Computed values

Calculations on a neutral cobalt vacancy defect (v_Co) (next to 9 Co and 3 Zn) in Co3Zn (space group P-6m2) (36-atom cell) with DFT-r2SCAN yield an average displacement of first-nearest-neighbor atoms away from the defect site of -0.041 Å and a maximum atomic displacement in the host lattice of 0.056 Å.